compound  symmetry  experimental value  theory  calculated minimum direct band gap [eV]  calculated band gap with SOC [eV]  calculated lowest direct bandgap including spin-orbit interaction [eV]
monoclinic Na₂Cu₂ZrS₄  C2/m  -  GW (G0W0 from HSE06)  1.11  1.11  1.11
rhombohedral SrTiO₃  R-3c  SrTiO3 (cubic perovskite): smallest direct gap 3.75 eV (Γ-Γ); SrTiO3 (cubic perovskite, Pm-3m): band gap 3.2 eV  GW (G0W0 from r2SCAN)  3.52  3.50  3.50